Calculations on the initial uptake of MoCl5 with no inhibitor on bare Mo(110) vs. a-HfO2 (6.7 OH/nm²) (precursor partial pressure 10 Pa) with transition-state theory on rev-vdW-DF2//r²SCAN+rVV10 (no better than guessing on published processes) (remark: this method missed its lab check on sticking probabilities; first steps on ideal surfaces, not a film's selectivity; one patch of a glass that a learned potential made; this approach missed its lab check on selectivity; uptake on HfO2 may be too high; uptake on Mo(110) may be too high) yield a log10 of the relative uptake rate on Mo(110) versus HfO2 at 250 °C of 0.0, a log10 of the relative uptake rate on Mo(110) versus HfO2 at 400 °C of 0.0 and a log10 of the relative uptake rate on Mo(110) versus HfO2 at 550 °C of 0.0.